Simulation summary

1. periclase (magnesium oxide), Cl-on-O substitution (Cl_O), in the q = +1 charge state: r²SCAN q_Bader(Mg) averaged over 6 atoms 2.3 Å from the defect center 1.66 e, q_Bader(O) averaged over 9 atoms 3.0 Å from the defect center -1.66 e, q_Bader(O) averaged over 2 atoms 4.3 Å from the defect center -1.66 e
2. one Mg atom on a substrate-free 1T-PtSe2 single layer with an isolated Se vacancy in the upper atomic plane of Se, in its adsorbed configuration, reached from the upper face: r²SCAN+rVV10 Q_B(Mg) 1.55 e, Hirshfeld spin moment of Mg 0.05 μB, total magnetic moment 2 μB, closest Mg–Pt distance 2.53 Å